First-principles data

compound	symmetry	theory	remark	result
AcSbO4	I4_1/a	HSE06 hybrid DFT	-	computed minimum direct energy gap 4.42 eV
Tl4OBr2	P2_1/m	r2SCAN meta-GGA	-	enthalpy of formation -0.82 eV/atom
K3NaAu2As2	P21/m	HSE06 hybrid DFT	-	computed E_gap 1.34 eV
orthorhombic perovskite terbium scandate	-	r2SCAN meta-GGA	without LO-TO splitting	maximum zone-center phonon frequency (no LO-TO splitting) 669 cm^-1
GdLiS2	R-3m	DFT-LDA	-	1/α at 30.4 nm (TDDFT) 32.0 nm; 1/α at 58.4 nm (TDDFT) 25.5 nm; TDDFT reflectance at 30.4 nm 0.48 %; TDDFT reflectance at 58.4 nm 2.8 %; α⁻¹(30.4 nm)/α⁻¹(58.4 nm) 1.3
Nd3Gd(BO3)4	P1	r2SCAN meta-GGA	4f moments left out; the magnetic order is undecided	net magnetization 0.35 μ_B/atom
Li3MgZn2Sb3	Imm2	r2SCAN meta-GGA	-	electron effective mass m* 0.32 mₑ
ThPtSe	P4/nmm	GGA-PBEsol	-	electron-phonon-coupling-weighted log-average phonon energy 10.5 meV; λ⟨ω²⟩ 43 meV²